Calculated properties

Calculations on SrPtSnSi₂ (space group I4mm, no. 107) with r2SCAN yield an electrons per atom (filled shells, Si 3p) of 2.9 and a band centre from the Fermi level (filled shells, Si 3p) of -3.69 eV.
With r2SCAN, we obtain for Ca5NbN5 (space group Pbcm) a volume of 16.2 Å³ per atom.
With r2SCAN, we obtain for Ag₂In₅ (space group I4/mmm, no. 139) an electrons per atom (filled shells, Ag 4d) of 9.8, a band centre from the Fermi level (filled shells, Ag 4d) of -5.16 eV, an electrons per atom (filled shells, In 5s) of 1.3, a band centre from the Fermi level (filled shells, In 5s) of -4.69 eV, an electrons per atom (filled shells, In 5p) of 1.8 and a band centre from the Fermi level (filled shells, In 5p) of -3.64 eV.
With HSE06, we obtain for C₁₀H₁₀Br₄Cl₂CuN₂ (space group C2/c, no. 15) a calculated band gap of 2.23 eV.
With r2SCAN+rVV10, we obtain for CsKCuSb (space group Cmcm, no. 63) a hole mass (along c) of 0.62 m_e, a hole mass (along a) of 0.71 m_e and a hole mass (along b) of 1.4 m_e.
Calculations on CaFe4B4 (space group P42/n) with r2SCAN yield a mean Bader charge (Ca) of 1.39 e, a mean Bader charge (Fe) of 0.31 e and a mean Bader charge (B) of -0.65 e.
Calculations on Fe₄SnP₁₂ (space group Im3̄, no. 204) with HSE06 yield a sizes of the largest moments within atomic spheres (Fe) of 1.09 μB.
Calculations on RbAg₂TeCl₈ (space group P1̄, no. 2) with HSE06 yield a calculated least direct gap of 0.24 eV and a calculated band gap with spin-orbit coupling of 0.25 eV.